BiK3F6 (Fm-3m, No. 225) was studied in DFT (r2SCAN), where its magnetic moment equals 0.00 μB/atom.
ZnCuYP2 (P3m1, No. 156) was studied in DFT (r2SCAN), where its magnetic moment equals 0.00 μB/atom.
Within DFT (r2SCAN), CuYS2 (P3m1, No. 156) is found to have a magnetic moment of 0.00 μB/atom.
Within DFT (r2SCAN), Be3Rh (P6_3/mmc, No. 194) is found to have a magnetic moment of 0.00 μB/atom.